Simulation summary

orthorhombic SrAuAl2 [No. 63] | r2SCAN meta-GGA | atomic volume 23 Å^3/atom
Ba6Sr2RhPt [Fm-3m] | r2SCAN meta-GGA | atomic volume 50 Å^3/atom
monoclinic NbB5O10 [No. 14] | r2SCAN meta-GGA | atomic volume 13 Å^3/atom
cubic V2MoMn [No. 225] | r2SCAN meta-GGA | atomic volume 14 Å^3/atom